DFT results

When Sr3InRhO6 (space group #167) is calculated with DFT-HSE06, the calculated bandgap is 3.36 eV.
When CaTi2SnO6 (space group #26) is calculated with DFT-HSE06, the calculated bandgap is 2.61 eV.
When AgMg2AlTe4 (space group #121) is calculated with DFT-r2SCAN, the calculated bandgap is 2.31 eV.
When Ca3SiO5 (space group #186) is calculated with DD-RSH-CAM, the calculated bandgap is 6.22 eV.
When SmMoO4F (space group #14) is calculated with DFT-r2SCAN (remark: 4f levels left out), the calculated bandgap is 4.24 eV.
When tetragonal ZrO2 is calculated with DFT-HSE06, the calculated bandgap is 5.71 eV. In the lab, it shows a band gap of 5.8 eV (tetragonal).
When NaHg2O2I (space group P6222) is calculated with r2SCAN+rVV10, the calculated bandgap is 1.84 eV.
When π-ErBO3 is calculated with DFT-HSE06 (remark: 4f levels left out), the calculated bandgap is 7.42 eV.
When rhombohedral BiAlO3 is calculated with DFT-HSE06, the calculated bandgap is 4.14 eV.
We ran DFT-HSE06 on CaBi4O9 (space group #13) and found that its calculated bandgap is 2.19 eV.
We ran DFT-r2SCAN on TiWC2 (space group #166) and found that its calculated bandgap is 0.00 eV.
We ran DFT-HSE06 on AgCuCdSiSe4 (space group #82) and found that its calculated bandgap is 1.38 eV.